{"formula": "InGaZnO4 (amorphous, low density, 4.75 g/cm³)", "case": "O atom (bonded to 1 In, 1 Ga and 1 Zn; 3.39 Å from the defect) at interstitial H (charge -1; as a hydroxyl; nearest metals Ga at 2.4 Å, Zn at 2.7 Å, In at 2.7 Å, In at 2.9 Å and Ga at 2.9 Å)", "xc": "HSE06 on r2SCAN geometries", "remark": "such values missed their lab check; a learned potential made the glass; it may ionize in a larger cell; metals trap two of the electrons, and in HSE06 such forms are almost never as stable as charge +1", "C_Q (e²qQ/h) of ¹⁷O [MHz]": 5.10}